DFT results

At the r2SCAN+rVV10, for the best-conducting or the mean polarisation level, K3Cu5Se5 (space group Cmcm) shows a photon energy at which the interband ε2 reaches 1 for the best-conducting or the mean polarization of 0.34 eV and an Epl of the lowest plasmon mode (best-conducting or average polarization) of 1.93 eV.

At the r2SCAN, for the best-conducting or the mean polarisation level, Ba2TaMoO6 (space group P4/mmm) shows a photon energy at which the interband ε2 reaches 1 for the best-conducting or the mean polarization of 1.55 eV and an Epl of the lowest plasmon mode (best-conducting or average polarization) of 0.82 eV.

According to r2SCAN, for the best-conducting or the mean polarisation, Y2ZrN3 (space group P-3m1) has a photon energy at which the interband ε2 reaches 1 for the best-conducting or the mean polarization of 0.37 eV and an Epl of the lowest plasmon mode (best-conducting or average polarization) of 1.95 eV.

At the r2SCAN, for the best-conducting or the mean polarisation level, Ga4ON3 (space group P-43m) shows a photon energy at which the interband ε2 reaches 1 for the best-conducting or the mean polarization of 0.71 eV and an Epl of the lowest plasmon mode (best-conducting or average polarization) of 1.97 eV.

At the r2SCAN, for the best-conducting or the mean polarisation level, KMo3S3 (space group P63/m) shows a photon energy at which the interband ε2 reaches 1 for the best-conducting or the mean polarization of 2.08 eV and an Epl of the lowest plasmon mode (best-conducting or average polarization) of 0.84 eV.

According to r2SCAN, for the best-conducting or the mean polarisation, CaSc3O5 (space group Cmcm) has a photon energy at which the interband ε2 reaches 1 for the best-conducting or the mean polarization of 0.30 eV and an Epl of the lowest plasmon mode (best-conducting or average polarization) of 2.03 eV.

At the r2SCAN, for the best-conducting or the mean polarisation level, platinum ditelluride (PtTe2) (space group R-3m) shows a photon energy at which the interband ε2 reaches 1 for the best-conducting or the mean polarization of 0.37 eV.

According to r2SCAN, for the best-conducting or the mean polarisation, CaAg6Mg2Ge4O12 (space group C2/m) has a photon energy at which the interband ε2 reaches 1 for the best-conducting or the mean polarization of 3.57 eV and an Epl of the lowest plasmon mode (best-conducting or average polarization) of 2.09 eV.